Hg2Te2SeS3 (space group Cm)
functional: rVV10
volume per atom: 26.7 Å3/atom

Cs2ZnF4 (space group I4/mmm)
functional: SCAN+rVV10
volume per atom: 18.3 Å3/atom

CsScS2 (space group R-3m)
functional: DFT-PBEsol
volume per atom: 24.9 Å3/atom

NiPt5Rh2 (space group I4/mmm)
functional: DFT-PBEsol
calculated energy gap: 0.00 eV